At the rev-vdW-DF2 level, the band of the C-H stretch of CH2 bonded to C and N (the higher in wavenumber of 2 such; 2 modes per cell) at the reacting site after the step Si-H* + Hf(NEtMe)4 → Si-Hf(NEtMe)3* + HNEtMe on H-passivated Si(100)-2×1 surface made up of H–Si–Si–H dimers (1.2 nm² supercell) (remark: not checked against measurements; the product may have lower forms) shows an infrared intensity (per cell, field normal to the surface) of 2.2 km/mol.
At the rev-vdW-DF2 level, the band of the bend of OH bonded to two Al (3 modes per cell) at the reacting site after the step O-H* + SiCl4 → O-SiCl3* + HCl on hydroxyl-terminated α-Al2O3(0001) (15.3 μ-OH/nm²) (1.4 nm² supercell) (remark: not checked against measurements; the product may have lower forms; less sure, as it couples to atoms that were held) shows an infrared intensity (per cell, field normal to the surface) of 36 km/mol.
At the PBEsol level, the band of the symmetric C-H stretch of CH3 bonded to Si (6 modes per cell) on amorphous SiO2 with 4.1 Si-CH3 per nm² (1.5 nm² supercell) (remark: not checked against measurements; one small patch, and a learned potential made the glass; rough, from few k-points) shows an infrared intensity (per cell, summed over both in-plane directions) of 10 km/mol.
According to r2SCAN+rVV10, the band of the symmetric N-C stretch of CH3 bonded to N (mixed with the rock of CH3 bonded to N; 3 modes per cell) at the reacting site after the step N-H* + Hf(NMe2)4 → N-Hf(NMe2)3* + HNMe2 on (0001)-oriented β-Si3N4 with 6.0 NH2 and 6.0 NH surface species per nm² (1.5 nm² supercell) (remark: not checked against measurements; the product may have lower forms) has an infrared intensity (per cell, field normal to the surface) of 11 km/mol.